{"formula": "Ca₃Ag₃AsP₂", "sg": "P3, #143", "xc": "hybrid DFT (HSE06)", "remark": "doubtful: it includes the strain energy of another functional's geometry", "configurational energy relative to the ordered P6̄2m structure containing 67% unlike pairs [meV atom⁻¹]": 3.017}